DFT results

HSE run on orthorhombic PdFe5B2 (Immm), spin polarisation off finished: calculated energy band gap = 0.00 eV
GGA-PBEsol run on orthorhombic Cd4MgBeSe4Te2 (Pmm2), external pressure of 3 GPa finished: Debye temperature derived from elastic moduli = 184.9 K
PET-MAD-S 1.6 (machine-learned potential) run on MgCd2SnO4 (Imm2), at 5 GPa finished: volume = 14.1 Å³ per atom
HSE run on tetragonal RuIn3 (P4_2/mnm), (110)-plane biaxial strain: -1.5% finished: out-of-plane strain ε_⊥ for the (110) orientation = 1.025 %
GAM run on MoIrCo5Al (Amm2), -1.5% biaxial strain in the (100) plane finished: elastic strain energy = 10.24 meV/atom, mean biaxial stress (tension positive) = -8.386 GPa
rev-vdW-DF2 run on orthorhombic GaBAs2 (Aem2) finished: E_f = 0.36 eV/atom
MACE-MPA-0 (machine-learned potential) run on V5Ga4 (I4/mmm) finished: volume = 14.2 Å³ per atom
TASK run on Ag2CdSiS2Se2 (C2), +1.6% biaxial strain in the (001) plane finished: hole effective mass m_h* harmonically averaged over directions = 0.940 mₑ, median optical transition energy = 6.673 eV
HSE run on Zn4SnGeO8 (C2/m) finished: cell parameter a = 10.51 Å, unit-cell edge length b = 5.953 Å, unit-cell parameter c = 6.073 Å, theoretical density = 6.200 g/cm^3, average distance from each atom to its closest neighbor = 1.955 Å, lattice angle β of the conventional cell = 125.0 degrees
HSE06+D3(BJ) run on C6H16Cu2N2O12 (P-1), at 1.5 GPa (remark: without LO-TO splitting) finished: highest Γ-point phonon frequency = 3596 cm-1
SG4 run on La2AsBi (Imma) (remark: doubtful: it includes the strain energy of another functional's geometry) finished: energy relative to the ordered R-3m structure = 28.21 meV/atom
SCAN run on trigonal CaRh2O6 (P-31m), keeping the SrRh2O6 lattice (remark: doubtful: the average over energy may be far from the value at the Fermi level itself, and can even change the other way) finished: density of states N(E) averaged over approximately E_F ± 0.2 eV = 0.511 states/eV per atom
r²SCAN+D3(BJ) run on hexagonal Kr (P6_3/mmc), external pressure of 0.5 GPa finished: volume = 41.6 Å³ per atom
BLYP run on trigonal SnGePb4 (P-3m1) finished: density of states N(E) averaged over approximately E_F ± 0.4 eV = 0.298 states/eV per atom
r²SCAN+D3(BJ) run on trigonal W4Se5Te3 (P3m1), +2% equibiaxial strain in (0001), other strain components zero finished: elastic strain energy = 10.77 meV/atom, mean biaxial stress (tension positive) = 3.805 GPa
HSE run on PtNi2Cu2Al5 (P4mm) finished: calculated energy band gap = 0.00 eV